DFT results

- Hg2Cd4SeTe5 (space group P3m1): PET-OMat-S (machine-learned potential) compression modulus 35 GPa
- Mo₃WTa (space group I4mm): SevenNet-0 (machine-learned potential) compression modulus 236 GPa
- In₄PBiSb₂ (space group Amm2): PET-MAD-S 1.6 (machine-learned potential) compression modulus 44 GPa
- AlRu₂Sc₃ (space group P4/mmm): SG4 compression modulus 121 GPa
- La6In2NO (space group Fm-3m): r2SCAN compression modulus 69 GPa
- SnAg₂CaTe₄ (space group I4̄2m): SevenNet-l3i5 (machine-learned potential) compression modulus 33 GPa
- Pd₅Ni (space group P6̄2m): SevenNet-l3i5 (machine-learned potential) compression modulus 173 GPa
- Rb3AlGa2O6 (space group C2/m): r2SCAN compression modulus 125 GPa